DFT results

According to TASK on r2SCAN+rVV10 geometries, a shorted metal-ferroelectric-metal structure of Pca2_1 Hf$_{0.5}$Zr$_{0.5}$O$_{2}$(111) with Ru(0001) as top and bottom electrodes (6 cation planes thick, ordered alloy, hcp Ru strained to fit the film, abrupt single-domain model, polarization counted from cubic fluorite, with 1/2 O added for each outermost cation at its top interface) (remark: not checked against measurements; such voltages were far off in lab checks, mostly with the wrong sign) has a built-in voltage (top electron barrier minus bottom, at zero displacement field) of 0.44 V.
According to TASK on r2SCAN+rVV10 geometries, a shorted metal-ferroelectric-metal structure of Pca2_1 Hf$_{0.5}$Zr$_{0.5}$O$_{2}$(001) with W(110) as top and bottom electrodes (8 cation planes thick, ordered alloy, bcc W strained to fit the film, abrupt single-domain model, polarization counted from cubic fluorite, with 1/2 F added for each outermost cation at its top interface) (remark: not checked against measurements; such voltages were far off in lab checks, mostly with the wrong sign) has a built-in voltage (top electron barrier minus bottom, at zero displacement field) of -0.08 V.
According to RPBE on r2SCAN+rVV10 geometries, a shorted capacitor of polar (Pca21) Hf0.5Zr0.5O2 (001) between Mo(110) electrodes (8 cation planes thick, ordered alloy, bcc Mo strained to fit the film, abrupt single-domain model, polarization counted from cubic fluorite, with Y in place of all the outermost cations and 1/2 O removed for each outermost cation at its top interface) (remark: not checked against measurements; such voltages were far off in lab checks, mostly with the wrong sign) has a built-in voltage (top electron barrier minus bottom, at zero displacement field) of 0.73 V.